Nb5VMo4 in P4/mmm by r²SCAN → E_form -0.10 eV atom⁻¹
Li4PdCrO6 in C2 by r²SCAN → m*h (14° off [10−1]) 4.1 m₀, m*h (14° off [101]) 6.5 m₀, effective hole mass parallel to b 13 m₀
Al2Te2BrCl in Cm by r2SCAN+rVV10 → formation energy relative to the convex hull 20 meV atom⁻¹, E_coh 3.52 eV atom⁻¹, volumetric mass density 3.68 g/cm3, energy of formation including the spin-orbit interaction -0.967 eV atom⁻¹
MnC12N4H8Se2Cl2 in P-1 by r2SCAN+rVV10 → electron band mass 8.70 m₀